1. Sn2Ta2O7 (I41md): r2SCAN with independent particles and HSE06's gap ion-clamped dielectric constant within the independent-particle approximation (IPA) 5.82, spread in the absorption edge across light polarizations 0.01 eV, photovoltaic efficiency limit for an absorber thickness of 500 nm 7.4 %, absorption coefficient at 589 nm 0.00 per μm
2. NaGaTe2 (I4/mcm): r2SCAN+rVV10 shear modulus μ 10.4 GPa, Young's modulus E 27.7 GPa
3. Th3HgC (Pm-3m): PBEsol computed energy band gap 0.00 eV
4. Li3Al2 (R-3m): PBEsol relative temperature coefficient of the electron-phonon resistivity, d(ln ρ)/dT, at room temperature 0.41 % per K
5. RbSb3O4I2 (P1): r2SCAN density 5.01 g/cm^3, E_coh 3.48 eV/atom
6. NaZnP (Pnma): HSE06+D3 volume per atom 16.7 Å³ per atom
7. TlYSe2 (R-3m): evGW0 from PBE lowest direct quasiparticle bandgap at the evGW₀ level 3.16 eV
8. CsHgScS3 (P21/m): r2SCAN+rVV10 volume per atom 28.1 Å³ per atom
9. (HF)4(ClF) (Cm): BSE on r2SCAN energy of the first Cl K-edge peak below the conduction band minimum (BSE) 8.2 eV
10. BaPbBr2F2 (P4mm): DD-r2SCANH with spin-orbit coupling computed energy band gap 4.82 eV
11. KCoO2 (P63/mmc), temperature: 300: Boltzmann equation in PET-MAD, on a structure that the potential relaxed and DFT didn't direction-averaged lattice thermal conductivity at room temperature from the phonon BTE with a machine-learning interatomic potential 27.44 W/m-K, lattice thermal conductivity (LTC) along the highest-LTC direction, MLFF-based BTE, 300 K 35.94 W/m-K, min. principal κL (300 K, BTE, MLIP) 10.43 W/m-K, ratio of κL along the most conductive direction to that along the least conductive at room temperature (Boltzmann transport, ML interatomic potential) 3.45, mean lattice contribution to the thermal conductivity at room temperature with all elements monoisotopic (Boltzmann equation, machine-learnt potential) 28.09 W/m-K, average phonon linewidth-to-frequency ratio at room temperature from the Boltzmann transport equation with a machine-learned interatomic potential 0.6 %
12. WMoSe2S2 (P-6m2): HSE06 with spin-orbit coupling where it matters, averaged at 300 K HSE06 mean hole effective mass mh* 0.61 m_0
13. BiSb (P4/mmm): vdW-DF-cx computed energy band gap 0.00 eV
14. Ba2ZnTeO6 (C2/m), temperature: 300: Boltzmann equation in PET-MAD, on a structure that the potential relaxed and DFT didn't fractional contribution of the wave-like channel to κph at room temperature from the BTE using a machine-learning potential (MLP) 41 %, MLIP-BTE ratio of four-phonon to total scattering for heat-conducting modes at room temperature 22 %, MLIP-BTE mean free path Λ50 at 50% thermal conductivity accumulation at room temperature 2.8 nm
15. KIn2F7 (Cmmm): r2SCAN high-frequency dielectric constant ε∞ 2.20, frequency of the softest optical mode at the Brillouin-zone center 53 1/cm, highest Γ-point phonon frequency including LO–TO splitting 611 1/cm
16. TlRa2NbO6 (Fm-3m): HSE06 formation energy from the elements -2.33 eV/atom
17. CaSiH (Cmcm): r2SCAN density 2.27 g/cm^3, energy relative to competing phases 72 meV atom⁻¹, E_coh 3.51 eV/atom, density of states at the Fermi energy 0.22 per eV per atom
18. TiCu4In (F-43m): PBE density 8.08 g/cm^3, energy relative to competing phases 28 meV atom⁻¹, E_coh 3.67 eV/atom, density of states at the Fermi energy 1.00 per eV per atom
19. Al2SiCN2 (Imm2): r2SCAN density 3.24 g/cm^3, energy relative to competing phases 86 meV atom⁻¹, E_coh 5.94 eV/atom
20. CaZnAsH (P3m1): DD-r2SCANH with spin-orbit coupling computed energy band gap 2.04 eV
21. PtGa (P63/mmc): r2SCAN computed energy band gap 0.00 eV [experiment: PtGa (B20, P213): band gap 0 eV (a metal, no gap)]
22. Cd2TlAsTe (P3m1): r2SCANh net magnetization 0.00 Bohr magnetons per atom
23. OsSb2Te (P21/c): r2SCAN+rVV10 net magnetization 0.00 Bohr magnetons per atom
24. Ta5Sb4 (I4/m): PET-OMAD, quasi-harmonic to first order (on a structure that the potential relaxed and DFT didn't) average linear thermal expansion coefficient at room temperature (machine-learning potential) 9.4 ppm/K, mean linear thermal expansion coefficient from 300 to 1000 K predicted by a machine-learning potential 9.7 ppm/K, mean Grüneisen constant at room temperature using a machine-learned force field 1.61, linear thermal expansion coefficient along the a axis at room temperature from a machine-learning potential 9.0 ppm/K, coefficient of thermal expansion in the b direction at room temperature calculated with a machine learning interatomic potential 9.0 ppm/K, αc (300 K, MLIP) 10.2 ppm/K